{"compound": "SnSe5", "space_group": "C2/m", "method": "DD-r2SCANH with spin-orbit coupling", "DD-r²SCANH direct–fundamental gap difference Eg,dir − Eg [eV]": 0.51}
{"compound": "BeZnSi2N4", "space_group": "Pc", "method": "DD-r2SCANH with spin-orbit coupling", "DD-r²SCANH direct–fundamental gap difference Eg,dir − Eg [eV]": 0.09}